Calculated properties

compound, symmetry, case, method, remark, result, experiment
low cristobalite (SiO₂), -, +1.2% uniaxial strain parallel to [100], PBE, -, orientationally averaged effective hole mass (harmonic average) 1.710 m_0, -
Cs2SiCl2F4, I4/mmm, -, vdW-DF-C09, -, orientationally averaged effective hole mass (harmonic average) 1.750 m_0, -
brookite TiO₂, -, -1% uniaxial strain parallel to [001], LDA, -, orientationally averaged effective hole mass (harmonic average) 1.474 m_0, "unstrained TiO2 (anatase, I41/amd): hole mass = 0.8 m_e (298 K)"
S5 Se3 Sn4, P3m1, -, PBE+D3(BJ), -, orientationally averaged effective hole mass (harmonic average) 0.603 m_0, -
Al2 N6 Sc3 Y1, Cm, -1.5% uniaxial strain parallel to [001], PBE, -, "orientationally averaged effective hole mass (harmonic average) 0.464 m_0; strain energy per atom 1.727 meV/atom; σ (uniaxial, tension positive) -3.084 GPa", -
Li2 S4 Sn1 Zn1, I4̄, -, PBEsol, -, orientationally averaged effective hole mass (harmonic average) 0.537 m_0, -
Al3P2As, Cc, -, PBE, -, orientationally averaged effective hole mass (harmonic average) 0.316 m_0, -
C2 Pb1 Si1, R3m, "under biaxial strain of -3% in the (0001) plane, other dimensions fixed", PBE, -, orientationally averaged effective hole mass (harmonic average) 0.270 m_0; strain energy per atom 29.58 meV/atom; average in-plane stress (tensile positive) -11.67 GPa, -
Li2 Nb1 O6 Ta1, Pmm2, -, PBE, doubtful, orientationally averaged effective hole mass (harmonic average) 1.723 m_0, -
Ge1 Hf1 N8 Si4, R3m, "under biaxial strain of -3% in the (101̄0) plane, other dimensions fixed", LDA, -, orientationally averaged effective hole mass (harmonic average) 0.774 m_0; strain energy per atom 38.40 meV/atom; average in-plane stress (tensile positive) -23.49 GPa, -
Cd1 Mg1 S4 Zn2, P3m1, -, PBEsol, -, orientationally averaged effective hole mass (harmonic average) 0.511 m_0, -
I1 Te1, -, "sheet, both in-plane lattice constants changed by -0.75%", PBE+D3, -, orientationally averaged effective hole mass (harmonic average) 1.152 m_0, -